Q: What does HSE06 + spin-orbit coupling give for the interface of InP with InGaP (In content 56.25%), coherently strained to (001)-oriented InP?
A: The electron barrier from InP into In0.5625Ga0.4375P is 0.158 eV, the hole barrier from InP into In0.5625Ga0.4375P is -0.183 eV, the calculated bandgap of InP is 1.384 eV and the calculated bandgap of In0.5625Ga0.4375P is 1.360 eV.

Task: estimate the a dielectric-dependent hybrid + spin-orbit coupling result for KTaO3/CaHfO3 on KTaO3(001) (remark: this method failed a lab check: barrier for electrons).
Answer: electron barrier from KTaO3 into CaHfO3 2.660 eV

Q: What does HSE06 + spin-orbit coupling give for the interface of SiGe (Ge content 93.75%) with SiGe (Ge content 46.875%), coherently strained to (001)-oriented Si0.25Ge0.75?
A: The electron barrier from Si0.0625Ge0.9375 into Si0.53125Ge0.46875 is -0.338 eV, the hole barrier from Si0.0625Ge0.9375 into Si0.53125Ge0.46875 is 0.367 eV, the calculated bandgap of Si0.0625Ge0.9375 is 0.778 eV and the calculated bandgap of Si0.53125Ge0.46875 is 0.807 eV.

Task: estimate the a dielectric-dependent hybrid + spin-orbit coupling result for the interface of BiAl0.5Lu0.5O3 with KTa0.5Nb0.5O3, coherently strained to (001)-oriented SrTiO3 (remark: this method failed a lab check: barrier for electrons).
Answer: electron barrier from BiAl0.5Lu0.5O3 into KTa0.5Nb0.5O3 -0.501 eV

Q: What does HSE06 + spin-orbit coupling give for the interface of MgS with HgMgS (Hg content 50%), coherently strained to (001)-oriented GaAs?
A: The electron barrier from MgS into Hg0.5Mg0.5S is -1.538 eV, the hole barrier from MgS into Hg0.5Mg0.5S is -0.990 eV, the calculated bandgap of MgS is 4.534 eV and the calculated bandgap of Hg0.5Mg0.5S is 2.006 eV.

Q: What does HSE06 + spin-orbit coupling give for GaAs0.125P0.5625Sb0.3125/AlP on GaAs(001)?
A: The electron barrier from GaAs0.125P0.5625Sb0.3125 into AlP is -0.686 eV, the hole barrier from GaAs0.125P0.5625Sb0.3125 into AlP is 1.114 eV, the calculated bandgap of GaAs0.125P0.5625Sb0.3125 is 1.458 eV and the calculated bandgap of AlP is 1.886 eV.

Task: estimate the HSE06 + spin-orbit coupling result for the interface of In0.125Al0.0625Ga0.8125As with In0.1875Ga0.8125As0.875Sb0.125, coherently strained to (001)-oriented InP.
Answer: electron barrier from In0.125Al0.0625Ga0.8125As into In0.1875Ga0.8125As0.875Sb0.125 -0.066 eV, hole barrier from In0.125Al0.0625Ga0.8125As into In0.1875Ga0.8125As0.875Sb0.125 -0.077 eV, calculated bandgap of In0.125Al0.0625Ga0.8125As 0.720 eV and calculated bandgap of In0.1875Ga0.8125As0.875Sb0.125 0.577 eV

Q: What does HSE06 + spin-orbit coupling give for In0.8125Ga0.1875Sb/InSb on InSb(001) (remark: a layer has next to no gap)?
A: The electron barrier from In0.8125Ga0.1875Sb into InSb is 0.059 eV, the hole barrier from In0.8125Ga0.1875Sb into InSb is 0.052 eV, the calculated bandgap of In0.8125Ga0.1875Sb is -0.034 eV and the calculated bandgap of InSb is 0.077 eV.